Calculated properties

[PBE] Fe3 Hf2 Tc1 (space group P6₃/mmc): formation energy per atom = -0.34 eV/atom
[PBE] Ge1 Sn2 Te3 (space group P-3m1), -1% biaxial strain in the (11-20) plane (remark: doubtful): E_strain = 1.872 meV per atom
[PBE0@PBE] Cd8S3Te5 (space group P3m1): calculated electronic band gap = 1.47 eV
[TPSS] Al1 In3 N4 (space group Cm), +0.75% biaxial strain in the (001) plane (remark: doubtful: the gap is so narrow that the bands may be inverted): m_e* = 0.05 mₑ